Calculated properties

When C11b Ti2Pd (+0.75% (110) biaxial strain) is calculated with PET-MAD-S 1.6 (machine-learned potential) (remark: without LO-TO splitting), the highest Γ-point phonon frequency is 309 cm-1.
We ran PET-OMat-S (machine-learned potential) on thallium tantalum selenide in I-43m, No. 217 (remark: without LO-TO splitting) and found that its highest Γ-point phonon frequency is 263 cm-1.
We ran r2SCAN+D3(BJ) on KGaGeS4 in I-4, No. 82 (remark: without LO-TO splitting) and found that its highest Γ-point phonon frequency is 399 cm-1.
When L12 ZrRh3 ((111) in-plane biaxial strain of +3.6%, no out-of-plane cell relaxation) is calculated with HSE06 hybrid DFT (remark: without LO-TO splitting), the highest Γ-point phonon frequency is 194 cm-1.
When KNaSrSn in F-43m is calculated with PET-MAD-S 1.6 (machine-learned potential) (remark: without LO-TO splitting), the highest Γ-point phonon frequency is 146 cm-1.
When Mg2AgAl intermetallic in P6_3/mmc, No. 194 is calculated with PET-OMat-S (machine-learned potential) (remark: without LO-TO splitting), the highest Γ-point phonon frequency is 281 cm-1.
When Y2RuNiZn intermetallic in Imm2, No. 44 (-1% (001) biaxial strain) is calculated with r2SCAN meta-GGA (remark: without LO-TO splitting), the highest Γ-point phonon frequency is 204 cm-1.
When NiAs-type SnCu (-1% (0001) biaxial strain) is calculated with HSE06 hybrid DFT (remark: without LO-TO splitting), the highest Γ-point phonon frequency is 223 cm-1.
We ran PET-MAD-S 1.6 (machine-learned potential) on In5PAs2Sb2 in Imm2, No. 44 (strained +3.6% in shear between [100] and [001]) (remark: without LO-TO splitting) and found that its highest Γ-point phonon frequency is 305 cm-1.
When Mg2ZnCdPt2O8 in Imm2, No. 44 (+1% [010] uniaxial strain, lateral dimensions fixed) is calculated with DFT (PBEsol) (remark: without LO-TO splitting), the highest Γ-point phonon frequency is 658 cm-1.
When VIr2Rh intermetallic in P4/mmm, No. 123 is calculated with DFT (PBEsol) (remark: without LO-TO splitting), the highest Γ-point phonon frequency is 225 cm-1.
We ran PET-OMat-S (machine-learned potential) on ordered Ge1.5Si1.5C in Cm, No. 8 (remark: without LO-TO splitting) and found that its highest Γ-point phonon frequency is 727 cm-1.
We ran DFT (PBEsol) on potassium bismuth oxide (KBiO2) in C2/c, No. 15 (remark: without LO-TO splitting) and found that its highest Γ-point phonon frequency is 513 cm-1.
When CsLaTe2 in P63/mmc is calculated with PET-MAD-S 1.6 (machine-learned potential) (remark: without LO-TO splitting), the highest Γ-point phonon frequency is 135 cm-1.
We ran r2SCAN meta-GGA on SnSi3C6 in Cm (at 10 GPa) (remark: without LO-TO splitting) and found that its highest Γ-point phonon frequency is 1096 cm-1.
When SrGeTa2O8 in C2/m, No. 12 is calculated with CHGNet 0.3.0 (machine-learned potential) (remark: without LO-TO splitting), the highest Γ-point phonon frequency is 880 cm-1.